Simulation summary

Hf3GeO8 (I-42m, tetragonal) by a learned potential, on slabs that it relaxed and DFT didn't → mean surface energy of the equilibrium shape, from slabs that a learned potential relaxed and DFT didn't 1.84 J/m², share of the equilibrium shape on its main form of face, from slabs that a learned potential relaxed and DFT didn't 38 %, flatness of the equilibrium shape, from slabs that a learned potential relaxed and DFT didn't 1.11, elongation of the equilibrium shape, from slabs that a learned potential relaxed and DFT didn't 1, sphericity of the equilibrium shape, from slabs that a learned potential relaxed and DFT didn't 0.96
MgZnNiTi3O9 (P3, trigonal), neutral vacant Ti site, titanium chemical potential at its upper limit by r²SCAN+U → formation energy 13.22 eV